First-principles data

We ran PET-OMAD-S (machine-learned potential) on YPdZn (space group Cmcm) and found that its average volume per atom is 18.9 Å³ per atom.